Simulation summary

We ran HSE06 on Zn5HgSTe3Se2 (space group Pm) and found that its computed smallest direct gap is 1.237 eV.
When Zr2BiKO6 (space group R3) is calculated with HSE06, the computed smallest direct gap is 4.980 eV, the Voigt–Reuss–Hill shear modulus is 66.12 GPa, the Hill Young's modulus EH is 159.9 GPa, the C11 is 202.9 GPa, the C12 is 64.40 GPa and the C13 is 36.82 GPa.
We ran B1WC on NbCa2N3 (space group C2/c) (-1% (010) biaxial strain) and found that its computed smallest direct gap is 3.527 eV.
We ran rev-vdW-DF2 on C22H12N2O2S (space group P-1) (pressurized to 2 GPa) and found that its computed smallest direct gap is 0.734 eV.